At the r²SCAN level, an O atom (bonded to 2 In and 1 Ga; to 2 In and 2 Ga without the defect; 3.31 Å from the defect) at an O vacancy (charge +2; the missing O was bonded to 1 In, 1 Ga and 2 Zn; nearest metals Zn at 1.8 Å, Zn at 1.8 Å, Ga at 2.7 Å, In at 3.0 Å and Zn at 3.0 Å) in a-InGaZnO4 obtained at a quenching rate of 3 K ps⁻¹ (remark: not checked against measurements; a learned potential made the glass; includes a lasting rearrangement of the glass; without the cell's charged background, about 0.2 eV higher per unit of positive charge; with the core hole its sign may differ) shows a ΔE_B(O 1s, initial state) with respect to the pristine-film O average of -0.50 eV and an O 1s BE shift (initial state only, same atom, defective minus pristine) of -0.24 eV.